Simulation summary

| compound | space group | functional | result |
|---|---|---|---|
| Na4Pd(PO4)2 | C2/m | r2SCAN meta-GGA | electron occupation of the 4d subshell per palladium atom 8.6; DOS-weighted average of E − E$_{VBM}$ over occupied Pd 4d states -1.32 eV; electron occupation of the 3p subshell per phosphorus atom 1.1; DOS-weighted average of E − E$_{VBM}$ over occupied P 3p states -5.54 eV; electron occupation of the 2p subshell per oxygen atom 5.1; DOS-weighted average of E − E$_{VBM}$ over occupied O 2p states -3.38 eV |
| V$_{5}$Fe$_{4}$P$_{4}$ | I4/m, No. 87 | r2SCAN meta-GGA | electron occupation of the 3d subshell per vanadium atom 4.1; centre of gravity of the occupied V 3d states with respect to the Fermi energy -2.22 eV; electron occupation of the 3d subshell per iron atom 6.8; centre of gravity of the occupied Fe 3d states with respect to the Fermi energy -2.99 eV; electron occupation of the 3p subshell per phosphorus atom 3.8; centre of gravity of the occupied P 3p states with respect to the Fermi energy -5.47 eV |
| Ba8P4OF2 | I4/mmm | r2SCAN+rVV10 | electron occupation of the 2p subshell per fluorine atom 5.6; DOS-weighted average of E − E$_{VBM}$ over occupied F 2p states -6.70 eV |
| YMg$_{3}$Ni | P2$_{1}$/m, No. 11 | r2SCAN meta-GGA | electron occupation of the 4d subshell per yttrium atom 2.6; centre of gravity of the occupied Y 4d states with respect to the Fermi energy -1.82 eV; electron occupation of the 3d subshell per nickel atom 9.0; centre of gravity of the occupied Ni 3d states with respect to the Fermi energy -1.78 eV |
| Hf$_{2}$BBi | P6$_{3}$/mmc, No. 194 | r2SCAN meta-GGA | electron occupation of the 5d subshell per hafnium atom 3.0; centre of gravity of the occupied Hf 5d states with respect to the Fermi energy -2.54 eV; electron occupation of the 2p subshell per boron atom 2.7; centre of gravity of the occupied B 2p states with respect to the Fermi energy -2.31 eV; electron occupation of the 6s subshell per bismuth atom 1.7; centre of gravity of the occupied Bi 6s states with respect to the Fermi energy -11.61 eV |
| EuIr2P2 | P3221 | r2SCAN meta-GGA | electron occupation of the 5d subshell per europium atom 1.8; electron occupation of the 4f subshell per europium atom 6.8; DOS-weighted average of E − E$_{VBM}$ over occupied Eu 4f states -0.18 eV; electron occupation of the 5d subshell per iridium atom 7.9; DOS-weighted average of E − E$_{VBM}$ over occupied Ir 5d states -3.77 eV; electron occupation of the 3p subshell per phosphorus atom 3.4 |
| BaBiO2Cl | Cmcm | r2SCAN meta-GGA | electron occupation of the 5p subshell per barium atom 5.9; DOS-weighted average of E − E$_{VBM}$ over occupied Ba 5p states -10.85 eV; electron occupation of the 6s subshell per bismuth atom 1.6; DOS-weighted average of E − E$_{VBM}$ over occupied Bi 6s states -8.18 eV; electron occupation of the 6p subshell per bismuth atom 1.5; DOS-weighted average of E − E$_{VBM}$ over occupied Bi 6p states -2.92 eV |
| Mo3Cr | Fm-3m | r2SCAN meta-GGA | electron occupation of the 4d subshell per molybdenum atom 5.2; centre of gravity of the occupied Mo 4d states with respect to the Fermi energy -2.94 eV; electron occupation of the 3d subshell per chromium atom 5.0; centre of gravity of the occupied Cr 3d states with respect to the Fermi energy -2.24 eV |
| C$_{9}$H$_{19}$AlN$_{2}$ | Pmmn, No. 59 | r2SCAN+rVV10 | electron occupation of the 2p subshell per nitrogen atom 3.6; DOS-weighted average of E − E$_{VBM}$ over occupied N 2p states -4.91 eV; electron occupation of the 1s subshell per hydrogen atom 0.6; DOS-weighted average of E − E$_{VBM}$ over occupied H 1s states -5.32 eV; electron occupation of the 3p subshell per aluminum atom 0.9; DOS-weighted average of E − E$_{VBM}$ over occupied Al 3p states -3.06 eV |
| Sc$_{2}$Zr$_{2}$Ir$_{3}$ | R$\bar{3}$m, No. 166 | r2SCAN meta-GGA | electron occupation of the 3d subshell per scandium atom 1.8; centre of gravity of the occupied Sc 3d states with respect to the Fermi energy -2.19 eV; electron occupation of the 4d subshell per zirconium atom 3.0; centre of gravity of the occupied Zr 4d states with respect to the Fermi energy -3.12 eV; electron occupation of the 5d subshell per iridium atom 8.0; centre of gravity of the occupied Ir 5d states with respect to the Fermi energy -3.21 eV |
| CsH$_{2}$TeCl$_{8}$ | P$\bar{1}$, No. 2 | r2SCAN+rVV10 | electron occupation of the 5p subshell per tellurium atom 2.6; electron occupation of the 3p subshell per chlorine atom 5.4; centre of gravity of the occupied Cl 3p states with respect to the Fermi energy -2.42 eV |
| SrCaMg$_{2}$Si$_{2}$ | P$\bar{3}$m1, No. 164 | r2SCAN meta-GGA | electron occupation of the 3p subshell per silicon atom 4.4; centre of gravity of the occupied Si 3p states with respect to the Fermi energy -2.07 eV |
| YMnRuP$_{2}$ | I$\bar{4}$m2, No. 119 | r2SCAN meta-GGA | electron occupation of the 3p subshell per phosphorus atom 3.6; centre of gravity of the occupied P 3p states with respect to the Fermi energy -5.50 eV |
| Sn$_{3}$Sb$_{8}$ | R$\bar{3}$m, No. 166 | r2SCAN+rVV10 | electron occupation of the 5p subshell per antimony atom 3.2; centre of gravity of the occupied Sb 5p states with respect to the Fermi energy -3.39 eV |
| MgMn$_{3}$F$_{8}$ | Pm$\bar{3}$m, No. 221 | r2SCAN+U | electron occupation of the 3d subshell per manganese atom 5.1; DOS-weighted average of E − E$_{VBM}$ over occupied Mn 3d states -1.42 eV; electron occupation of the 2p subshell per fluorine atom 5.8; DOS-weighted average of E − E$_{VBM}$ over occupied F 2p states -4.02 eV |
| Mn$_{2}$Au$_{6}$Al | P4$_{2}$/mnm, No. 136 | r2SCAN meta-GGA | electron occupation of the 3d subshell per manganese atom 5.5; centre of gravity of the occupied Mn 3d states with respect to the Fermi energy -3.62 eV; electron occupation of the 5d subshell per gold atom 9.7; centre of gravity of the occupied Au 5d states with respect to the Fermi energy -5.10 eV; electron occupation of the 3p subshell per aluminum atom 2.7; centre of gravity of the occupied Al 3p states with respect to the Fermi energy -4.63 eV |
| TlMnIO$_{6}$ | P312, No. 149 | r2SCAN meta-GGA | electron occupation of the 6s subshell per thallium atom 1.9; DOS-weighted average of E − E$_{VBM}$ over occupied Tl 6s states -2.16 eV; electron occupation of the 6p subshell per thallium atom 0.4; DOS-weighted average of E − E$_{VBM}$ over occupied Tl 6p states -3.34 eV; electron occupation of the 3d subshell per manganese atom 4.8; DOS-weighted average of E − E$_{VBM}$ over occupied Mn 3d states -3.34 eV |
| EuMgCdTl | F$\bar{4}$3m, No. 216 | r2SCAN meta-GGA | electron occupation of the 6s subshell per thallium atom 1.4; centre of gravity of the occupied Tl 6s states with respect to the Fermi energy -6.88 eV; electron occupation of the 6p subshell per thallium atom 2.7; centre of gravity of the occupied Tl 6p states with respect to the Fermi energy -2.01 eV |
| Cs$_{3}$EuF$_{6}$ | R$\bar{3}$m, No. 166 | r2SCAN meta-GGA | electron occupation of the 2p subshell per fluorine atom 5.7; DOS-weighted average of E − E$_{VBM}$ over occupied F 2p states -2.54 eV |
| FrRb$_{2}$Sb | Fm$\bar{3}$m, No. 225 | r2SCAN+rVV10 | electron occupation of the 4p subshell per rubidium atom 6.0; DOS-weighted average of E − E$_{VBM}$ over occupied Rb 4p states -12.28 eV; electron occupation of the 5s subshell per antimony atom 1.8; DOS-weighted average of E − E$_{VBM}$ over occupied Sb 5s states -7.20 eV; electron occupation of the 5p subshell per antimony atom 4.8; DOS-weighted average of E − E$_{VBM}$ over occupied Sb 5p states -0.39 eV |
| HfCo$_{6}$Zn$_{6}$ | Immm, No. 71 | r2SCAN meta-GGA | electron occupation of the 5d subshell per hafnium atom 3.5; centre of gravity of the occupied Hf 5d states with respect to the Fermi energy -2.58 eV; electron occupation of the 3d subshell per cobalt atom 7.9; centre of gravity of the occupied Co 3d states with respect to the Fermi energy -2.62 eV; electron occupation of the 3d subshell per zinc atom 10; centre of gravity of the occupied Zn 3d states with respect to the Fermi energy -7.54 eV |
| CuMg$_{14}$CoO$_{16}$ | Pmmm, No. 47 | r2SCAN+U | electron occupation of the 3d subshell per copper atom 9.3; DOS-weighted average of E − E$_{VBM}$ over occupied Cu 3d states -2.68 eV; electron occupation of the 3d subshell per cobalt atom 7.2; DOS-weighted average of E − E$_{VBM}$ over occupied Co 3d states -3.26 eV; electron occupation of the 2p subshell per oxygen atom 5.5; DOS-weighted average of E − E$_{VBM}$ over occupied O 2p states -3.66 eV |
| Mg$_{3}$Sn$_{2}$O$_{7}$ | Cmc2$_{1}$, No. 36 | r2SCAN meta-GGA | electron occupation of the 5s subshell per tin atom 0.6; DOS-weighted average of E − E$_{VBM}$ over occupied Sn 5s states -6.14 eV; electron occupation of the 5p subshell per tin atom 0.9; DOS-weighted average of E − E$_{VBM}$ over occupied Sn 5p states -3.52 eV; electron occupation of the 2p subshell per oxygen atom 5.2; DOS-weighted average of E − E$_{VBM}$ over occupied O 2p states -1.78 eV |
| Ag2Te2S | C2/m | r2SCAN+rVV10 | electron occupation of the 3p subshell per sulfur atom 4.6; centre of gravity of the occupied S 3p states with respect to the Fermi energy -3.89 eV |
| Ca$_{2}$Ni$_{3}$CuGa$_{4}$ | P$\bar{4}$m2, No. 115 | r2SCAN meta-GGA | electron occupation of the 4p subshell per gallium atom 2.6; centre of gravity of the occupied Ga 4p states with respect to the Fermi energy -2.79 eV |
| Hf$_{3}$Ni$_{4}$Bi$_{2}$Sb$_{2}$ | I$\bar{4}$2m, No. 121 | r2SCAN meta-GGA | electron occupation of the 5d subshell per hafnium atom 3.1; DOS-weighted average of E − E$_{VBM}$ over occupied Hf 5d states -2.56 eV; electron occupation of the 3d subshell per nickel atom 8.9; DOS-weighted average of E − E$_{VBM}$ over occupied Ni 3d states -2.13 eV; electron occupation of the 6s subshell per bismuth atom 1.6; DOS-weighted average of E − E$_{VBM}$ over occupied Bi 6s states -11.36 eV |
| C$_{12}$H$_{12}$CdO$_{6}$ | C222$_{1}$, No. 20 | r2SCAN+rVV10 | electron occupation of the 2p subshell per oxygen atom 4.9; DOS-weighted average of E − E$_{VBM}$ over occupied O 2p states -3.74 eV |
| Pd$_{4}$Cu$_{2}$Ga | P1, No. 1 | r2SCAN meta-GGA | electron occupation of the 4d subshell per palladium atom 9.4; centre of gravity of the occupied Pd 4d states with respect to the Fermi energy -2.85 eV; electron occupation of the 3d subshell per copper atom 9.8; centre of gravity of the occupied Cu 3d states with respect to the Fermi energy -2.33 eV; electron occupation of the 4s subshell per gallium atom 1.2; centre of gravity of the occupied Ga 4s states with respect to the Fermi energy -6.99 eV |
| Tl2Cu3(AsF6)F6 | R-3m | r2SCAN+U+rVV10 | electron occupation of the 6s subshell per thallium atom 1.9; centre of gravity of the occupied Tl 6s states with respect to the Fermi energy -5.14 eV; electron occupation of the 6p subshell per thallium atom 0.4; centre of gravity of the occupied Tl 6p states with respect to the Fermi energy -5.91 eV; electron occupation of the 3d subshell per copper atom 9.3; centre of gravity of the occupied Cu 3d states with respect to the Fermi energy -3.98 eV |
| Y$_{2}$GeCl$_{8}$ | C2/m, No. 12 | r2SCAN+rVV10 | electron occupation of the 4d subshell per yttrium atom 1.6; electron occupation of the 4s subshell per germanium atom 2.0; DOS-weighted average of E − E$_{VBM}$ over occupied Ge 4s states -5.53 eV; electron occupation of the 4p subshell per germanium atom 1.5; electron occupation of the 3p subshell per chlorine atom 5.4; DOS-weighted average of E − E$_{VBM}$ over occupied Cl 3p states -2.75 eV |
| Ti2Mn2RhIrAl2 | P-4m2 | r2SCAN meta-GGA | electron occupation of the 5d subshell per iridium atom 8.0; centre of gravity of the occupied Ir 5d states with respect to the Fermi energy -4.05 eV; electron occupation of the 3p subshell per aluminum atom 2.5; centre of gravity of the occupied Al 3p states with respect to the Fermi energy -3.71 eV |
| Na2CaS3 | P-1 | r2SCAN meta-GGA | electron occupation of the 3p subshell per sulfur atom 5.0; DOS-weighted average of E − E$_{VBM}$ over occupied S 3p states -1.71 eV |